Simulation summary

r2SCAN gives a (100)-oriented surface of kyawthuite (bismuth antimonate) [#15] an IP of 5.6 eV.
r2SCAN gives a (102)-oriented surface of tetragonal AgZn₂GaTe₄ [#121] an IP of 5.3 eV.
r2SCAN predicts that a (103̄)-oriented surface of monoclinic Mg₂Zr₂(TeO₆)(BO₃)₂ [#5] has an IP of 6.9 eV.
r²SCAN+rVV10 predicts that a (001)-oriented surface of orthorhombic Cs₃SbTe₄ [#62] has an IP of 4.4 eV.
r²SCAN+rVV10 predicts that a (102)-oriented surface of tetragonal ordered Mg₀.₂₅Hg₀.₂₅Cd₀.₅Se [#121] has an IP of 6.0 eV.
r2SCAN gives a (010)-oriented surface of orthorhombic Zn₂TiSnN₄ [#31] an IP of 5.8 eV.
r²SCAN+rVV10 predicts that a (0001)-oriented surface of rhombohedral HfSnO₃ [#148] has an IP of 5.3 eV.
r²SCAN+rVV10 gives a (211)-oriented surface of orthorhombic CuPd₃O₄ [#58] an IP of 5.3 eV.